DFT results

When an As atom (bonded to 3 H, and to Hf of the surface) of intact adsorbed AsH3 on HfO2(-111) (monoclinic, clean surface) (adsorption density 0.76 nm⁻²) is calculated with r2SCAN ΔSCF on r2SCAN+rVV10 geometries (remark: not checked against measurements), the As 3d5/2 XPS peak shift in binding energy, referenced to As with 3 bonded H neighbours in AsH3 vapour is -0.40 eV, the As 3d5/2 XPS shift due to initial-state effects, relative to As with 3 bonded H neighbors in AsH3 vapor is 1.07 eV and the final-state effect on the As 3d5/2 core-electron binding energy shift from As bonded to 3 H in gaseous AsH3 is -1.47 eV. We ran r2SCAN ΔSCF on r2SCAN+rVV10 geometries on a surface As atom (bonded to H and 3 Ga; 0.4 Å below the adsorbate-free surface's top heavy atom) beside the adsorbed product of the step H2O → OH* + H* (H2O dissociates at a bond to H) on bare GaAs (110) substrate (adsorption density 0.74 nm⁻²) (remark: its lab check passed, but had no case like this; the product may have lower forms) and found that its As 3d5/2 chemical shift referenced to the substrate's own As 3d5/2 line is 0.60 eV, its As 3d5/2 XPS shift due to initial-state effects, measured from the substrate's own peak is 0.20 eV and its core-hole screening contribution to the As 3d5/2 BE shift relative to the substrate signal is 0.40 eV.